Calculated properties

Compound	Symmetry	System	Method	Remark	Result
intermetallic Cu3Co4Ni5	Pmm2	-	TPSS	-	density of states within about 0.4 eV of the Fermi level 1.190 states/eV per atom; spin polarisation near the Fermi level -64.50 %; largest spin moment on one atom 1.722 μB
intermetallic Mg4Pd2GaAl	P-6m2	-	TPSS	doubtful: the k-mesh, or the interpolation on it, may be too coarse	density of states within about 0.4 eV of the Fermi level 0.291 states/eV per atom
IrMn	P4/mmm	+1.2% shear strain between [110] and [001]	BLYP+SOC	-	density of states within about 0.4 eV of the Fermi level 0.997 states/eV per atom; largest spin moment on one atom 2.003 μB; largest orbital moment on one atom, in size 0.097 μB
TaW3S4Te4	Pm	-	optPBE-vdW	-	density of states within about 0.4 eV of the Fermi level 0.296 states/eV per atom
IrGe4 (iridium germanide)	P3121	-	PBEsol	-	density of states within about 0.4 eV of the Fermi level 0.247 states/eV per atom
Ga4In4SeSTe6	Pm	-	LDA	-	density of states within about 0.4 eV of the Fermi level 0.388 states/eV per atom
Sn3SSe3Te2	P3m1	P3m1 order with 25% unlike pairs	LDA	-	density of states within about 0.4 eV of the Fermi level 0.304 states/eV per atom
intermetallic WCoPt2	I4/mmm	collinear AFM, moments changing sign from one (001) plane to the next	SOGGA11	-	density of states within about 0.4 eV of the Fermi level 1.138 states/eV per atom; largest spin moment on one atom 0.000 μB
Hf3TiBi2As2 (hafnium titanium bismuth arsenide)	P-3m1	P-3m1 configuration, 50% heteroatomic pairs	PBEsol	-	density of states within about 0.4 eV of the Fermi level 0.355 states/eV per atom; highest zone-centre vibration of the computed cell 281.6 cm⁻¹; energy relative to the P3m1 order 0.105 meV/atom
CoNiV4Se8	P-1	at 5 GPa	r²SCAN	-	density of states within about 0.4 eV of the Fermi level 0.656 states/eV per atom
PuPd2Si2 (plutonium palladium silicide)	I4/mmm	-	r²SCAN	-	density of states within about 0.4 eV of the Fermi level 0.906 states/eV per atom; largest spin moment on one atom 4.900 μB
HfZr2PdNi3Sb4	Pm	-	rSCAN	-	density of states within about 0.4 eV of the Fermi level 0.448 states/eV per atom
Pt4NbSe8Te2	P3m1	biaxially strained by +2.4% in the (0001) plane, cell otherwise fixed	r2SCAN+D3(BJ)	-	density of states within about 0.4 eV of the Fermi level 0.328 states/eV per atom; energy relative to the unstrained cell 15.42 meV/atom; mean in-plane stress, positive in tension 4.359 GPa
intermetallic Mo2WPt6Cu3	Cmmm	-2% (001) biaxial strain	HSE06	-	density of states within about 0.4 eV of the Fermi level 0.414 states/eV per atom
Tl2CuMnCl6 (thallium copper manganese chloride)	C2/m	120° spin spiral	PBEsol	-	density of states within about 0.4 eV of the Fermi level 0.170 states/eV per atom; largest spin moment on one atom 3.722 μB
W3TaSSe7	P3m1	-	LDA	-	density of states within about 0.4 eV of the Fermi level 0.201 states/eV per atom